{"formula": "ZnPd6Y", "sg": "#123", "xc": "DFT-r2SCAN", "unscreened free-electron (Drude) plasma energy [eV]": 4.18, "smallest principal Drude plasma energy ħω_p [eV]": 4.07, "energy of the lowest plasmon mode [eV]": 9.58, "absorptance averaged over the solar spectrum in the opaque limit [%]": 42, "visible light transmission (VLT) through a 10 nm film [%]": 21, "hyperbolic bandwidth [eV]": 0.00}
{"formula": "Sc8CuIn3", "sg": "P63mc", "xc": "DFT-r2SCAN", "scandium 3d density of states at the Fermi energy per eV per scandium atom": 0.94, "copper 3d density of states at the Fermi energy per eV per copper atom": 0.14, "indium 5s density of states at the Fermi energy per eV per indium atom": 0.009, "indium 5p density of states at the Fermi energy per eV per indium atom": 0.16}